DFT results

GGA-PBEsol run on W₂Pt₂AlCu (P2₁/m), 2:2 superlattice finished: formation energy = -0.29 eV per atom
RPA@r2SCAN run on MoSi2-type Au₂Al (remark: doubtful: it includes the strain energy of another functional's geometry) finished: formation energy = -0.31 eV per atom [experiment: Au2Al (γ): formation enthalpy -104.7 kJ/mol, or -0.3617 eV/atom]
EAM (force field) run on Co₆NiPt (P4/mmm), 1:1 superlattice finished: volume = 11.6 Å³ per atom
PBEsol+DMFT run on TiTa (Pmmn) finished: largest lasting moment of a d shell in the paramagnet = 0.199 μB, largest instantaneous moment of a d shell = 1.657 μB, mass enhancement of the quasiparticles = 1.137
GGA-PBEsol run on MgTaPtAu (P4mm), 1:1 superlattice finished: density of states within about 0.4 eV of the Fermi level = 0.534 states/eV per atom, shear modulus (Hill average) = 67.67 GPa, Young's modulus (Hill average) = 177.5 GPa, highest zone-centre vibration of the computed cell = 269.2 cm⁻¹, Poisson's ratio (Hill average) = 0.311, longitudinal speed of sound in a polycrystal = 4.033 km/s
HSEsol run on Mg₂Sn₂SbPAs₂ (P1), 2:2 superlattice finished: calculated band gap = 1.11 eV
MACE-MPA-0 (machine-learned potential) run on TiCo₂Cu (P4/mmm) finished: elastic constant C44 = 131.0 GPa, Poisson's ratio (Hill average) = 0.303, longitudinal speed of sound in a polycrystal = 6.207 km/s, transverse speed of sound in a polycrystal = 3.301 km/s, elastic Debye temperature = 480.1 K
PBEsol+DMFT run on ZrNbGa (P4/nmm) finished: largest lasting moment of a d shell in the paramagnet = 0.099 μB, largest instantaneous moment of a d shell = 1.737 μB, mass enhancement of the quasiparticles = 1.057